DFT results

## Co3PtAl2 in Cm
PET-OMat-S (machine-learned potential) results
shear modulus (Hill average): 71.66 GPa
Young's modulus (Hill average): 187.3 GPa
Poisson's ratio (Hill average): 0.307
longitudinal speed of sound in a polycrystal: 5.231 km/s
transverse speed of sound in a polycrystal: 2.763 km/s
elastic Debye temperature: 395.6 K

## CoRh4 in I4/m, on the lattice of IrRh4
SevenNet-0 (machine-learned potential) results
shear modulus (Hill average): 57.25 GPa
Young's modulus (Hill average): 156.7 GPa
elastic constant C11: 257.8 GPa
elastic constant C12: 159.7 GPa
elastic constant C13: 175.9 GPa
elastic constant C33: 245.1 GPa

## SnAgAu$_{4}$ in C2/m
PET-MAD-S 1.6 (machine-learned potential) results
shear modulus (Hill average): 12.83 GPa
Young's modulus (Hill average): 36.93 GPa
Poisson's ratio (Hill average): 0.439
longitudinal speed of sound in a polycrystal: 2.789 km/s
transverse speed of sound in a polycrystal: 0.922 km/s
elastic Debye temperature: 117.9 K

## TaV5 in P-3m1
PET-OMat-S (machine-learned potential) results
shear modulus (Hill average): 19.66 GPa
Young's modulus (Hill average): 56.73 GPa
elastic constant C11: 190.2 GPa
elastic constant C12: 158.0 GPa
elastic constant C13: 150.2 GPa
elastic constant C33: 197.0 GPa